First-principles data

Q: What does PBE give for Hf3Si3N8 (Pm) (remark: doubtful: it includes the strain energy of another functional's geometry)?
A: The formation energy is -1.15 eV per atom.

Q: What does GFN1-xTB (tight binding) give for B2NP (R3m) (-0.8% biaxial strain in the (0001) plane) (remark: without LO-TO splitting)?
A: The highest zone-center phonon is 961 cm⁻¹.